Computed values

1. CoCl2(10-14), reaction Co* + 2 Cl* + CH3CN(g) → Co vacancy + CoCl2(CH3CN)(g) at a top Co atom (originally bonded to 5 Cl), 1.49 nm² surface cell: ωB97M-V//r2SCAN+rVV10 (remark: not checked against measurements) total reaction energy per atom removed 2.27 eV
2. zinc-blende SiGe, germanium–silicon divacancy, an ordered alloy, charge +1, spin 1/2, about Cs symmetry, nucleus: Si with 4 Ge at 2.39 to 2.43 Å, 3.92 Å from the atom with the most spin, mean of 2 alike: HSE06 Voronoi spin population of the atom 0.007 electrons, s-projected spin magnetization within the atom's PAW sphere 0.001 electrons, p-orbital spin population in the atom's PAW sphere 0.002 electrons